First-principles data

## Cu2YTlF8 (I422)
r2SCAN+U results
Cu 3d orbital occupancy per atom: 9.1
VBM-referenced center of mass of the occupied Cu 3d partial DOS: -3.52 eV
F 2p orbital occupancy per atom: 5.6
VBM-referenced center of mass of the occupied F 2p partial DOS: -3.33 eV